Computed values

## SbInSeTe2, sheet, on the lattice of SbBiSeTe2
LDA results
remark: doubtful
electron affinity (EA): 4.6 eV

## MoSTe [R3m], +2.4% biaxial strain in the (0001) plane
HSE06@PBE results
theoretical minimum direct energy gap: 1.827 eV

## NaCr2O4 [Imma]
PBEsol results
remark: not the ground state; doubtful: the average over energy may be far from the value at the Fermi level itself, and can even change the other way
N(E) within ~0.4 eV of E_F: 0.583 states/eV per atom

## WVO4 [P21/c], no spin
LDA+U results
remark: doubtful: it includes the strain energy of another functional's geometry
energy relative to the ferromagnetically initialized configuration: 820.2 meV per V atom